First-principles data

With B3LYP, we obtain for orthorhombic Ag₈SnSe₆ (silver tin selenide) (Pmn2₁) (remark: it relaxed far from the starting structure) an a of 8.087 Å, a b-axis length of 8.166 Å and a lattice parameter c of 11.895 Å. When it is measured, a = 11.07 Å (β', 298 K, on the paper's own axes).